First-principles data

Crystal, Space group, Case, Functional, Remark, Result
La2Co2PbSi, P4mm, -, LDA, -, computed Eg 0.00 eV
NbMoPd, P4/nmm, +1% biaxial strain in the (001) plane, CHGNet 0.3.0 (machine-learned potential), without LO-TO splitting, highest phonon wavenumber at q = 0 (without LO–TO splitting) 152 cm^-1
RuPt4, I4/m, -, r2SCAN, without LO-TO splitting, highest phonon wavenumber at q = 0 (without LO–TO splitting) 178 cm^-1
GeBi4Te7, P-3m1, "-2.4% uniaxial strain along [11-20], other dimensions held", GFN1-xTB (tight binding), -, energy difference ΔE with respect to the unstrained lattice 5.898 meV atom⁻¹; axial stress under uniaxial loading (tensile positive) -2.855 GPa
Al2CS, P-4m2, -, PBEsol, -, conduction-band effective mass 0.26 m_0
TlCu2InCl6, R-3, at 2 GPa, WC, -, computed Eg 1.49 eV
MgCN2, C2/m, -, PBEsol, doubtful: two programs disagree under PBEsol, mean κ_lat (T = 300 K) 25.55 W/(m K); average κL at 300 K (isotopically pure) 26.28 W/(m K)
ordered YTiSi0.25Ge0.75, I4mm, -, vdW-DF3-opt1, -, ΔEf -0.75 eV per atom